Simulation summary

bare GaN(10-10) surface, surface N atom (bonded to 3 Ga, and to O of the adsorbate; 0.2 Å below the adsorbate-free surface's top heavy atom) beside adsorbed atomic O, adsorption density 1.01 nm⁻² / PBEsol ΔSCF on r2SCAN+rVV10 geometries (remark: its lab check passed, but had no case like this) / core-level N 1s binding energy (from the vacuum level of the adsorbate-free surface, calibrated to one measured line): 402.97 eV / core-level N 1s binding-energy shift (relative to the substrate's own line): 0.89 eV
TiN (#225), chromium at an interstitial site / PBEsol on r2SCAN geometries (remark: not checked against measurements) / solution energy (against bulk Cr): 7.52 eV
the gas-phase ligand exchange Nb(CH3)3F2 + Al(CH3)3 → Nb(CH3)4F + Al(CH3)2F / ωB97M-V//ωB97X-D3(BJ) / Eckart tunneling factor at the highest transition state (100 °C): 1 / Eckart tunneling factor at the highest transition state (200 °C): 1 / Eckart tunneling factor at the highest transition state (300 °C): 1 / Eckart tunneling factor at the highest transition state (400 °C): 1
HCN* → CH* + N* on D0₂₃-ZrAl3(110), Al-terminated / harmonic transition-state theory on rev-vdW-DF2 (remark: this method missed its lab check on barriers) / log10 of the forward rate constant in s⁻¹ (200 °C): 7.2 / log10 of the forward rate constant in s⁻¹ (300 °C): 8.2 / log10 of the forward rate constant in s⁻¹ (400 °C): 9.0 / log10 of the backward rate constant in s⁻¹ (300 °C, per site at unit coverages): -0.1 / log10 of the reaction probability per collision from the gas (300 °C): 0.0